{"formula": "BaK2SnS2Se2", "sg": "C2, no. 5", "xc": "r2SCAN", "volume [Å³ per atom]": 34.2}